Simulation summary

According to PBE, the NiIn2 (101) surface (space group I4/mcm, tetragonal) (8.4 Å thick layer) (remark: doubtful) has a density of states within about 0.2 eV of the Fermi energy of 0.556 states/eV per atom.
At the PBEsol level, the SrNi2Ge2 (101) surface (space group I4/mmm, tetragonal) (7.7 Å thick layer) shows a density of states within about 0.2 eV of the Fermi energy of 0.597 states/eV per atom.
At the PBEsol level, a (111) film of Zr3Al (about 8 Å thick, with Tl for the outermost Al) shows a density of states within about 0.2 eV of the Fermi energy of 1.673 states/eV per atom.
At the PBE level, the (010) surface of FeNiB2 (space group P21/m) (4.5 Å film) (remark: doubtful) shows a density of states within about 0.2 eV of the Fermi energy of 0.717 states/eV per atom.
At the PBEsol level, the C11b Cr2Al (110) surface (space group I4/mmm, tetragonal) (4.1 Å thick layer) (remark: doubtful) shows a density of states within about 0.2 eV of the Fermi energy of 0.969 states/eV per atom.
At the PBE+D3(BJ) level, Au2AgSn (space group P-6m2, hexagonal) shows a density of states within about 0.2 eV of the Fermi energy of 0.447 states/eV per atom and a mean carrier speed at the Fermi energy of 8.559 10⁵ m/s.
At the vdW-DF2 level, a (0001) film of Ni (about 10 Å thick, with Cu for the outermost Ni) shows a density of states within about 0.2 eV of the Fermi energy of 1.214 states/eV per atom, a spin polarization near the Fermi level of -70.64 % and a largest local magnetic moment (spin contribution) of 0.636 Bohr magnetons.
At the r2SCAN level, the TiMo (010) surface (space group Cmmm, orthorhombic) (18.4 Å thick layer) shows a density of states within about 0.2 eV of the Fermi energy of 1.046 states/eV per atom.
At the AM05 level, the WMoSi4 (100) surface (space group C2/m, monoclinic) (11.7 Å thick layer) shows a density of states within about 0.2 eV of the Fermi energy of 0.401 states/eV per atom.
At the WC level, the L12 Ni3Fe (111) surface (8.1 Å thick layer) shows a density of states within about 0.2 eV of the Fermi energy of 0.830 states/eV per atom and a largest local magnetic moment (spin contribution) of 2.891 Bohr magnetons.
According to WC, the FeB-type titanium monosilicide (100) surface (6.5 Å thick layer) (remark: doubtful) has a density of states within about 0.2 eV of the Fermi energy of 0.530 states/eV per atom.
At the PBEsol level, the HfTiSi2 (010) surface (space group Pmc21, orthorhombic) (10.2 Å thick layer) shows a density of states within about 0.2 eV of the Fermi energy of 0.686 states/eV per atom.